{"formula": "Ag1 Au1 In2 Te8", "sg": "P1̄, no. 2", "xc": "optB88-vdW", "remark": "doubtful: it includes the strain energy of another functional's geometry", "mixing energy relative to AuInTe₄ and AgInTe₄ in the C2/m structure [meV atom⁻¹]": 6.700}
{"formula": "(100)-oriented Hf1 Nb1 Pd1 surface", "sg": "P4/nmm, no. 129", "case": "6.8 Å film", "xc": "BEEF-vdW", "DOS near EF (about ±0.2 eV) [states/eV per atom]": 1.058}
{"formula": "NiO₂ (nickel dioxide)", "case": "two-dimensional (2D) nanosheet", "xc": "HISS", "ionization energy [eV]": 10.58}
{"formula": "6R-tantalum diselenide", "sg": "R3m, no. 160", "case": "point defect Na_{Ta} (site 1 of 2), 1 in 8", "xc": "DFT (LDA)", "remark": "doubtful: the cells may differ in a second way, such as a distortion that only some of them made, so their differences needn't come from the stated change", "DOS near EF (about ±0.4 eV) [states/eV per atom]": 0.527}
{"formula": "Sb2 Sc3 Te1", "sg": "C2/m, no. 12", "xc": "r2SCAN+SOC", "mean atomic volume [A^3/atom]": 25.4}
{"formula": "Au2 Cu1 Ti1", "sg": "P4/mmm, no. 123", "xc": "PET-OMat-S (machine-learned potential)", "G_VRH [GPa]": 31.12, "E_VRH [GPa]": 86.86, "elastic stiffness constant C11 [GPa]": 155.3, "elastic stiffness constant C12 [GPa]": 124.9, "elastic stiffness constant C13 [GPa]": 135.9, "elastic stiffness constant C33 [GPa]": 145.4}
{"formula": "Au1 F6 Sb1", "sg": "P1̄, no. 2", "case": "neutral point defect v_{Au}, 32-atom cell, from the pure elements", "xc": "DFT (r2SCAN)", "remark": "doubtful: it includes the strain energy of another functional's geometry", "defect formation energy [eV]": -0.41}
{"formula": "La1 Pd2 Zn2", "sg": "Fmmm, no. 69", "xc": "DFT (PBEsol)", "mean atomic volume [A^3/atom]": 18.9}